Relaxed structures from a DFT study of the aqueous oxidation of the Si-Si bond of SiH(OH)-SiH2 in the ring SiH(OH)(SiH2)5 (a cluster model of amorphous silicon) by H2O2; 3 further explicit waters, multistep oxidation

They can include metastable forms and fragments. Learned potentials proposed many of the starting structures.

The reactants' complex (20 H, 6 O and 6 Si atoms, singlet), relaxed in B3LYP-D4 in a continuum of water:
32
pbc="F F F"
O 0.884 0.274 1.642
Si 0.89 -1.389 1.794
Si -1.339 -2.085 2.052
Si -2.603 -1.388 0.199
Si -1.662 -2.217 -1.788
Si 0.58 -1.544 -1.992
Si 1.792 -2.355 -0.153
O -0.295 3.252 1.664
O -1.049 2.077 1.303
O -1.299 2.303 -1.482
O 2.683 1.401 0.08
O 1.046 3.44 -0.728
H 1.61 0.7 1.096
H 1.695 -1.782 2.988
H -1.355 -3.572 2.128
H -1.925 -1.552 3.315
H -2.615 0.097 0.149
H -4.013 -1.852 0.328
H -1.712 -3.705 -1.758
H -2.455 -1.758 -2.962
H 0.64 -0.057 -2.003
H 1.152 -2.034 -3.277
H 1.637 -3.835 -0.08
H 3.243 -2.049 -0.29
H 0.224 3.441 0.838
H -0.393 1.34 1.465
H -1.215 1.437 -1.91
H -1.35 2.106 -0.519
H 2.191 2.185 -0.264
H 3.449 1.764 0.55
H 1.298 4.27 -1.161
H 0.267 3.085 -1.226

The products' complex (20 H, 6 O and 6 Si atoms, singlet), relaxed in B3LYP-D4 in a continuum of water:
32
pbc="F F F"
O -0.499 1.793 -1.175
Si 0.479 0.626 -1.813
Si -0.918 -0.895 -2.92
Si -2.438 -1.892 -1.432
Si -1.347 -3.443 -0.047
Si 0.1 -2.404 1.482
Si 1.863 -1.271 0.421
O 0.448 1.487 2.891
O 1.316 -0.124 -0.622
O 0.722 3.987 -0.361
O 2.353 2.752 1.419
O -1.729 1.288 1.25
H -0.063 2.658 -0.91
H 1.48 1.275 -2.698
H -0.092 -1.963 -3.549
H -1.652 -0.185 -4.005
H -3.081 -0.843 -0.594
H -3.512 -2.584 -2.199
H -0.561 -4.377 -0.9
H -2.356 -4.248 0.697
H -0.68 -1.469 2.337
H 0.703 -3.44 2.37
H 2.732 -0.598 1.421
H 2.695 -2.25 -0.328
H 0.681 0.609 3.228
H -0.35 1.344 2.321
H -1.359 1.421 0.347
H 1.251 4.419 -1.048
H 1.38 3.591 0.271
H 1.699 2.234 1.956
H -2.157 0.419 1.221
H 2.894 2.085 0.97

An intermediate (20 H, 6 O and 6 Si atoms, singlet), relaxed in B3LYP-D4 in a continuum of water:
32
pbc="F F F"
O -0.091 1.985 -0.978
Si 0.818 0.263 -0.883
Si -0.927 -0.749 -2.095
Si -2.263 -1.89 -0.533
Si -1.125 -3.838 0.118
Si 0.995 -3.306 0.979
Si 2.092 -1.769 -0.418
O -0.027 1.286 1.579
O 0.751 0.249 0.844
O 1.333 4.069 -0.268
O 1.988 3.071 2.173
O -2.595 2.108 -0.079
H 0.444 2.799 -0.705
H 1.906 0.955 -1.632
H -0.359 -1.769 -3.022
H -1.76 0.181 -2.91
H -2.503 -1.017 0.651
H -3.597 -2.235 -1.104
H -0.96 -4.682 -1.1
H -1.928 -4.627 1.097
H 0.795 -2.7 2.327
H 1.753 -4.575 1.19
H 3.426 -1.488 0.203
H 2.407 -2.49 -1.694
H -0.384 0.741 2.302
H -2.753 1.363 0.524
H -1.013 2.067 -0.598
H 2.12 4.154 -0.827
H 1.669 3.807 0.628
H 1.764 3.642 2.924
H -3.225 1.975 -0.805
H 1.251 2.419 2.113
